First-principles data

At the DFT-r2SCAN level, CuLiSb (space group P4/nmm, tetragonal) shows an enthalpy of formation of -0.35 eV/atom.
At the DFT-r2SCAN level, Be2Hf3C4 (space group Pnnm, orthorhombic) shows an enthalpy of formation of -0.56 eV/atom.
At the r²SCAN+rVV10 level, CdRaSiS4 (space group Ama2, orthorhombic) shows an enthalpy of formation of -1.33 eV/atom.
At the r²SCAN+U level, NiMn2GeO6 (space group R3) shows an enthalpy of formation of -1.81 eV/atom.
According to DFT-r2SCAN, La6Sr21O26 (space group P1, triclinic) has an enthalpy of formation of -2.90 eV/atom.
According to DFT-r2SCAN, MgCd (space group Pmma) has an enthalpy of formation of -0.11 eV/atom. In the lab, MgCd (Pmma) shows a formation enthalpy of -16.3 kJ/mol for MgCd (B19).
At the DFT-r2SCAN level, V4BP3 (space group P6_3/mmc, hexagonal) shows an enthalpy of formation of -0.82 eV/atom.
According to DFT-r2SCAN, rock-salt yttrium(III) nitride has an enthalpy of formation of -1.96 eV/atom. In the lab, YN (Fm-3m) shows a formation enthalpy of -299.2 kJ/mol (cubic, 298 K).
At the DFT-r2SCAN level, In2GeTe3 (space group Immm, orthorhombic) shows an enthalpy of formation of -0.24 eV/atom.
According to DFT-r2SCAN, Dy3ZrNi4B16 (space group I-4m2) has an enthalpy of formation of -0.61 eV/atom.
According to DFT-r2SCAN, GaPd5Se (space group P4/mmm, tetragonal) has an enthalpy of formation of -0.39 eV/atom.
At the DFT-HSE06 level, GaInZnGeAs4 (space group I-4, tetragonal) shows an enthalpy of formation of -0.30 eV/atom.
According to DFT-r2SCAN, Mg9ScN2 (space group R3m, rhombohedral) has an enthalpy of formation of -0.52 eV/atom.
According to r²SCAN+U, LiCrTe2O6 (space group I-42d, tetragonal) has an enthalpy of formation of -1.69 eV/atom.
According to DFT-r2SCAN, BaCa2MgCd5AsP5 (space group P3m1) has an enthalpy of formation of -0.80 eV/atom.
At the DFT-r2SCAN level, Ti2Sc4C5 (space group C2/m, monoclinic) shows an enthalpy of formation of -0.70 eV/atom.
According to DFT-r2SCAN, TiVAl4B12 (space group P6/mmm) has an enthalpy of formation of -0.31 eV/atom.
At the DFT-r2SCAN level, V3Ta2Ge (space group R-3m, rhombohedral) shows an enthalpy of formation of -0.27 eV/atom.
At the DFT-r2SCAN level, GaBa2PSe2 (space group Pnma, orthorhombic) shows an enthalpy of formation of -1.59 eV/atom.
According to DFT-r2SCAN, GaZnHgCuSeS3 (space group P1, triclinic) has an enthalpy of formation of -0.62 eV/atom.
At the DFT-r2SCAN level, Ti3O5 (space group Cmcm) shows an enthalpy of formation of -3.23 eV/atom. Measurements on Ti3O5 (C2/m) find a formation enthalpy of -2459.4 kJ/mol, or -3.1862 eV/atom (298 K).
At the DFT-HSE06 level, Au2Bi4O9 (space group P-42_1c, tetragonal) shows an enthalpy of formation of -0.75 eV/atom.
According to DFT-r2SCAN, niobium(IV) oxide (space group P2_1/c, monoclinic) has an enthalpy of formation of -2.79 eV/atom. When NbO2 (tetragonal, I41/a) is measured, the formation enthalpy is -807 kJ/mol (298 K).
At the DFT-r2SCAN level, NbMg6O8 (space group P2/c, monoclinic) shows an enthalpy of formation of -2.90 eV/atom.